Compound, Space group, System, Method, Remark, Result
β-silicon nitride, -, "substitutional Sb impurity at the Si site, charge -1, Sb relaxed off the site, like an interstitial beside a vacancy, no free-carrier scattering, 1e20 defects/cm³, averaged over directions", r2SCAN + T-matrix and Boltzmann transport, this method missed its lab check on dopants that give free carriers; this method makes the pure crystal's conductivity far too high, lattice thermal conductivity κ_L at 300 K in the mass-only approximation for defect scattering 84.5 W m⁻¹ K⁻¹
alpha-aluminum oxide, R3̄c, "substitutional Nb impurity at the Al site, charge -1, 3 unpaired electrons, no free-carrier scattering, 1e20 defects/cm³, averaged over directions", PBEsol (partly with r2SCAN force constants) + T-matrix and Boltzmann transport, the same calculation in r2SCAN missed its lab check on dopants that give free carriers; the defect's scattering is probably a little low; leaves out scattering by the defect's spin or reorientation, lattice thermal conductivity at 300 K with a boundary scattering length of 20 nm 10.2 W m⁻¹ K⁻¹; lattice thermal conductivity at 300 K with a boundary scattering length of 100 nm 15.3 W m⁻¹ K⁻¹; lattice thermal conductivity at 300 K with a boundary scattering length of 1000 nm 21.7 W m⁻¹ K⁻¹
4H-silicon carbide, -, "substitutional Zn impurity at the C site, 4H polytype, hexagonal (h) C site, neutral, 2 unpaired electrons, 1e20 defects/cm³", PBEsol (partly with r2SCAN force constants) + T-matrix and Boltzmann transport, "the same calculation in r2SCAN missed its lab check; leaves out scattering by the defect's spin or reorientation; may not be converged in the phonon mesh; from a small supercell, whose images affect the defect strongly; sensitive to a small gap between the defect's levels", "κ_L (⊥ c, 300 K) 121 W m⁻¹ K⁻¹; κ_L ∥ c at 300 K 111 W m⁻¹ K⁻¹"
diamond (carbon), -, "Mn at a substitutional site, charge +1, 2 unpaired electrons, no free-carrier scattering", PBEsol (partly with r2SCAN force constants) + T-matrix and Boltzmann transport, "the same calculation in r2SCAN missed its lab check on dopants that give free carriers; leaves out scattering by the defect's spin or reorientation; from a small supercell, whose images affect the defect strongly", "lattice thermal conductivity κ_L (300 K, 1e17 defects/cm³) 2290 W m⁻¹ K⁻¹; 300 K lattice thermal conductivity at a defect density of 1E18 cm-3 2150 W m⁻¹ K⁻¹; κ_L at 300 K with 1 × 10¹⁹ defects/cm³ 1520 W m⁻¹ K⁻¹; κ_ph (T = 300 K, N_def = 1 × 10²⁰ cm⁻³) 570 W m⁻¹ K⁻¹"
zinc-blende gallium arsenide, F4̄3m, "substitutional Bi impurity at the As site, neutral", HSE06 (partly with r2SCAN force constants) + T-matrix and Boltzmann transport, the same calculation in r2SCAN missed its lab check, "lattice thermal conductivity κ_L (300 K, 1e17 defects/cm³) 46.1 W m⁻¹ K⁻¹; 300 K lattice thermal conductivity at a defect density of 1E18 cm-3 45.1 W m⁻¹ K⁻¹; κ_L at 300 K with 1 × 10¹⁹ defects/cm³ 39.5 W m⁻¹ K⁻¹; κ_ph (T = 300 K, N_def = 1 × 10²⁰ cm⁻³) 25.6 W m⁻¹ K⁻¹; k_L (300 K, defect conc. 1e21 cm⁻³) 10.6 W m⁻¹ K⁻¹"
rutile tin dioxide, -, "vacancy on the O sublattice, charge +2, no free-carrier scattering, averaged over directions", HSE06 (partly with r2SCAN force constants) + T-matrix and Boltzmann transport, the same calculation in r2SCAN missed its lab check on dopants that give free carriers; the defect's scattering is probably a little low; a lower structure may have been missed; this charge state may not be the stable one, "lattice thermal conductivity κ_L (300 K, 1e17 defects/cm³) 47.7 W m⁻¹ K⁻¹; 300 K lattice thermal conductivity at a defect density of 1E18 cm-3 47.5 W m⁻¹ K⁻¹; κ_L at 300 K with 1 × 10¹⁹ defects/cm³ 45.6 W m⁻¹ K⁻¹; κ_ph (T = 300 K, N_def = 1 × 10²⁰ cm⁻³) 34.6 W m⁻¹ K⁻¹; k_L (300 K, defect conc. 1e21 cm⁻³) 15.4 W m⁻¹ K⁻¹"
zinc-blende aluminum phosphide, -, "substitutional O impurity at the P site, charge +1, O relaxed off the site, no free-carrier scattering, 1e20 defects/cm³", r2SCAN + T-matrix and Boltzmann transport, this method missed its lab check on dopants that give free carriers; the defect's scattering is probably a little low, lattice thermal conductivity at 300 K with a boundary scattering length of 20 nm 10.4 W m⁻¹ K⁻¹; lattice thermal conductivity at 300 K with a boundary scattering length of 100 nm 20.3 W m⁻¹ K⁻¹; lattice thermal conductivity at 300 K with a boundary scattering length of 1000 nm 34.3 W m⁻¹ K⁻¹
wurtzite aluminum nitride, P6₃mc, "substitutional C impurity at the Al site, charge -1, C relaxed off the site, no free-carrier scattering, averaged over directions", HSE06 (partly with r2SCAN force constants) + T-matrix and Boltzmann transport, the same calculation in r2SCAN missed its lab check on dopants that give free carriers; the defect's scattering is probably a little low, "lattice thermal conductivity κ_L (300 K, 1e17 defects/cm³) 340 W m⁻¹ K⁻¹; 300 K lattice thermal conductivity at a defect density of 1E18 cm-3 335 W m⁻¹ K⁻¹; κ_L at 300 K with 1 × 10¹⁹ defects/cm³ 298 W m⁻¹ K⁻¹; κ_ph (T = 300 K, N_def = 1 × 10²⁰ cm⁻³) 177 W m⁻¹ K⁻¹; k_L (300 K, defect conc. 1e21 cm⁻³) 67.3 W m⁻¹ K⁻¹"
β-Ga2O3, C2/m, "Ge on Ga's site, tetrahedral Ga site, charge +1, no free-carrier scattering, averaged over directions", PBEsol (partly with r2SCAN force constants) + T-matrix and Boltzmann transport, the same calculation in r2SCAN missed its lab check on dopants that give free carriers; the defect's scattering is probably a little low, "lattice thermal conductivity κ_L (300 K, 1e17 defects/cm³) 17.0 W m⁻¹ K⁻¹; 300 K lattice thermal conductivity at a defect density of 1E18 cm-3 17.0 W m⁻¹ K⁻¹; κ_L at 300 K with 1 × 10¹⁹ defects/cm³ 16.9 W m⁻¹ K⁻¹; κ_ph (T = 300 K, N_def = 1 × 10²⁰ cm⁻³) 16.5 W m⁻¹ K⁻¹; k_L (300 K, defect conc. 1e21 cm⁻³) 14.0 W m⁻¹ K⁻¹"
zinc-blende indium phosphide, F4̄3m, "substitutional Nb impurity at the In site, charge +2, no free-carrier scattering, 1e20 defects/cm³", HSE06 (partly with r2SCAN force constants) + T-matrix and Boltzmann transport, "the same calculation in r2SCAN missed its lab check on dopants that give free carriers; the defect's scattering is probably a little low; from a small supercell, whose images affect the defect strongly", phonon thermal conductivity at 300 K with defect-induced force-constant changes but no mass difference 25.8 W m⁻¹ K⁻¹
MgO (magnesium oxide), Fm3̄m, "substitutional Ti impurity at the Mg site, charge +2, no free-carrier scattering, 1e20 defects/cm³", r2SCAN + T-matrix and Boltzmann transport, this method missed its lab check on dopants that give free carriers, lattice thermal conductivity κ_L at 300 K in the mass-only approximation for defect scattering 48.3 W m⁻¹ K⁻¹
bixbyite indium(III) oxide, -, "substitutional Ag impurity at the In site, C2-symmetric In site, neutral, 1e20 defects/cm³", PBEsol (partly with r2SCAN force constants) + T-matrix and Boltzmann transport, the same calculation in r2SCAN missed its lab check; the change in the bonds probably reaches beyond the atoms calculated, lattice thermal conductivity κ_L at 300 K in the mass-only approximation for defect scattering 12.8 W m⁻¹ K⁻¹; phonon thermal conductivity at 300 K with defect-induced force-constant changes but no mass difference 12.1 W m⁻¹ K⁻¹
hexagonal gallium nitride, -, "substitutional Y impurity at the Ga site, neutral, averaged over directions", HSE06 (partly with r2SCAN force constants) + T-matrix and Boltzmann transport, "the same calculation in r2SCAN missed its lab check; from a small supercell, whose images affect the defect strongly", "lattice thermal conductivity κ_L (300 K, 1e17 defects/cm³) 238 W m⁻¹ K⁻¹; 300 K lattice thermal conductivity at a defect density of 1E18 cm-3 234 W m⁻¹ K⁻¹; κ_L at 300 K with 1 × 10¹⁹ defects/cm³ 208 W m⁻¹ K⁻¹; κ_ph (T = 300 K, N_def = 1 × 10²⁰ cm⁻³) 126 W m⁻¹ K⁻¹; k_L (300 K, defect conc. 1e21 cm⁻³) 45.4 W m⁻¹ K⁻¹"
diamond cubic silicon, Fd3̄m, "Ta at a substitutional site, charge -1, 2 unpaired electrons, no free-carrier scattering, 1e20 defects/cm³", r2SCAN + T-matrix and Boltzmann transport, this method missed its lab check on dopants that give free carriers; leaves out scattering by the defect's spin or reorientation, lattice thermal conductivity at 300 K with a boundary scattering length of 20 nm 12.4 W m⁻¹ K⁻¹; lattice thermal conductivity at 300 K with a boundary scattering length of 100 nm 22.3 W m⁻¹ K⁻¹; lattice thermal conductivity at 300 K with a boundary scattering length of 1000 nm 31.2 W m⁻¹ K⁻¹
cubic boron arsenide, -, "substitutional Cr impurity at the B site, neutral, 3 unpaired electrons", r2SCAN + T-matrix and Boltzmann transport, "this method missed its lab check; leaves out scattering by the defect's spin or reorientation; rough, as an atom is too loosely held to be harmonic", "lattice thermal conductivity κ_L (300 K, 1e17 defects/cm³) 1390 W m⁻¹ K⁻¹; 300 K lattice thermal conductivity at a defect density of 1E18 cm-3 1070 W m⁻¹ K⁻¹; κ_L at 300 K with 1 × 10¹⁹ defects/cm³ 381 W m⁻¹ K⁻¹; κ_ph (T = 300 K, N_def = 1 × 10²⁰ cm⁻³) 62.5 W m⁻¹ K⁻¹; k_L (300 K, defect conc. 1e21 cm⁻³) 8.08 W m⁻¹ K⁻¹"
ZnInGaO₄ (indium gallium zinc oxide), R3m, "substitutional Zr impurity at the Ga site, ordered model, charge +1, no free-carrier scattering, 1e20 defects/cm³, averaged over directions", r2SCAN + T-matrix and Boltzmann transport, "this method missed its lab check on dopants that give free carriers; the defect's scattering is probably a little low; the real, disordered material conducts heat much less well", phonon thermal conductivity at 300 K with defect-induced force-constant changes but no mass difference 23.7 W m⁻¹ K⁻¹
monoclinic HfO2, P21/c, "vacancy on O's site, fourfold O site, neutral, 1e20 defects/cm³, axes a < b < c", r2SCAN + T-matrix and Boltzmann transport, this method missed its lab check; the host's anharmonic force constants fit less well than usual; a lower structure may have been missed; this charge state may not be the stable one, κ_L along a at 300 K 12.5 W m⁻¹ K⁻¹; phonon thermal conductivity in the b direction at 300 K 13.7 W m⁻¹ K⁻¹; lattice thermal conductivity perpendicular to the ab plane at 300 K 10.6 W m⁻¹ K⁻¹
zinc-blende GaP, F-43m, "As on Ga's site, charge +2, no free-carrier scattering", r2SCAN + T-matrix and Boltzmann transport, this method missed its lab check on dopants that give free carriers; the defect's scattering is probably a little low, "lattice thermal conductivity κ_L (300 K, 1e17 defects/cm³) 104 W m⁻¹ K⁻¹; 300 K lattice thermal conductivity at a defect density of 1E18 cm-3 103 W m⁻¹ K⁻¹; κ_L at 300 K with 1 × 10¹⁹ defects/cm³ 100 W m⁻¹ K⁻¹; κ_ph (T = 300 K, N_def = 1 × 10²⁰ cm⁻³) 80.6 W m⁻¹ K⁻¹; k_L (300 K, defect conc. 1e21 cm⁻³) 41.5 W m⁻¹ K⁻¹"
B4 zinc oxide, -, "substitutional P impurity at the Zn site, charge +3, no free-carrier scattering, 1e20 defects/cm³, averaged over directions", r2SCAN + T-matrix and Boltzmann transport, this method missed its lab check on dopants that give free carriers; the defect's scattering is probably a little low, lattice thermal conductivity at 300 K with a boundary scattering length of 20 nm 7.11 W m⁻¹ K⁻¹; lattice thermal conductivity at 300 K with a boundary scattering length of 100 nm 11.1 W m⁻¹ K⁻¹; lattice thermal conductivity at 300 K with a boundary scattering length of 1000 nm 16.5 W m⁻¹ K⁻¹